Simulation summary

| formula | system | theory | remark | initial-state ΔBE(Zr 3d) vs. defect-free crystal (single atom at r = 2.5 Å from defect center) [eV] | initial-state ΔBE(Zr 3d) vs. defect-free crystal (single atom at r = 4.6 Å from defect center) [eV] | initial-state ΔBE(Zr 3d) vs. defect-free crystal (single atom at r = 4.7 Å from defect center) [eV] |
|---|---|---|---|---|---|---|
| monoclinic ZrO2 | Zr-site Si paired with Zr-site Y, charge -1 | r2SCAN | such values missed their lab check, which had only other elements | -0.12 | -0.38 | -0.01 |